r²SCAN run on wurtzite MgSe finished: lowest zone-centre optic mode frequency (negative when imaginary) = 60.66 cm⁻¹, average lattice thermal conductivity at 300 K = 25.36 W m-1 K-1, κ_L perpendicular to c at 300 K = 24.21 W m-1 K-1, c-axis lattice thermal conductivity at 300 K = 27.66 W m-1 K-1, average lattice thermal conductivity of the isotopically pure crystal at 300 K = 28.07 W m-1 K-1
r²SCAN run on Cu2CdSnSe2Te2 (space group Fmm2) finished: DOS within ~0.4 eV of E_F = 0.114 states/eV per atom
optB86b-vdW run on Mg3NiPd2 (space group P4/mmm) finished: DOS within ~0.4 eV of E_F = 0.376 states/eV per atom
PBEsol run on SiGe7 (space group P-4m2), -3% uniaxial strain along [110], other dimensions held finished: lowest zone-centre optic mode frequency (negative when imaginary) = 64.64 cm⁻¹
PET-OMat-S (machine-learned potential) run on CaPtP (space group P6_3/mmc) finished: elastic modulus C44 = 29.36 GPa, Poisson's ratio (Hill) = 0.326, polycrystalline longitudinal elastic wave velocity v_l = 4.337 km/s, speed of sound (shear waves, polycrystal) = 2.206 km/s, elastic Debye temperature θ_D = 269.9 K
r²SCAN+rVV10 run on ScIn2SbTe6 (space group Pm) finished: volume per atom = 34.1 A^3/atom
r²SCAN run on BaAg2SiS3Se (space group Cm) finished: average S nearest-neighbor distance = 2.128 Å
r²SCAN run on Ba4Hf3TiO12 (space group Amm2) finished: calculated E_g = 3.39 eV
r²SCAN run on VTaCB (space group P-6m2) finished: volume per atom = 12.5 A^3/atom
r²SCAN run on InGaAl3Sb5 (space group Imm2) finished: lattice parameter a = 4.415 Å, lattice constant b = 4.416 Å, c lattice constant = 31.20 Å, calculated density = 4.774 g/cm^3, average nearest-neighbor distance = 2.689 Å
HSE06 run on RbCdTlCl6 (space group P312) finished: calculated minimum vertical band gap = 3.760 eV
PET-OMat-S (machine-learned potential) run on SrZnSeO5 (space group C2/c) finished: volume per atom = 12.9 A^3/atom